DFT results

Compound  Symmetry  Theory  Bulk modulus B_0 [GPa]
PbNiF₆  R3̄  r2SCAN+U  32
Hf₂ZrPb  Cmcm  r²SCAN  103
Y₄Si₃Se  I4/mmm  r²SCAN  72
Ga₂BiAs  P4̄m2  r2SCAN+rVV10  57
Hg₂BeTe₃  Imm2  r²SCAN  45
Ba3Tm4O9  R3  r²SCAN  121
V₆RhCu  Pm3̄  r²SCAN  215
Ca₃Sb₂O  Cmcm  r2SCAN+rVV10  49
Sc₃GaO₆  Ia3̄  r²SCAN  186
Nd₂O₂S  P3̄m1  r2SCAN+rVV10  119
η-Fe₂C  -  r²SCAN  236
Ir₂SnSb  P6̄m2  r2SCAN+rVV10  184